First-principles data

r²SCAN run on Y2Ag3Cd3 (R3m) finished: maximum ρλ over the transport axes = 15.9 ×10⁻¹⁶ Ω m²
r²SCAN run on orthorhombic PtYGe2 (Immm) finished: maximum ρλ over the transport axes = 44.5 ×10⁻¹⁶ Ω m²
r²SCAN run on CoNi (P-3m1) finished: maximum ρλ over the transport axes = 10.4 ×10⁻¹⁶ Ω m², current spin polarization = 55 %
r²SCAN run on tetragonal Rh4La2Ge3As (P-4m2) finished: maximum ρλ over the transport axes = 43.7 ×10⁻¹⁶ Ω m²
r²SCAN run on Fe3Co2Ga3 (R3m) finished: maximum ρλ over the transport axes = 19.6 ×10⁻¹⁶ Ω m², current spin polarization = 79 %
r2SCAN+rVV10 run on rhombohedral Bi10Te3 (R-3m) finished: maximum ρλ over the transport axes = 446 ×10⁻¹⁶ Ω m²
r²SCAN run on hexagonal Y4C2BiS (P-6m2) finished: maximum ρλ over the transport axes = 599 ×10⁻¹⁶ Ω m²
r²SCAN run on orthorhombic WTa2Si6 (C222) finished: maximum ρλ over the transport axes = 36.5 ×10⁻¹⁶ Ω m²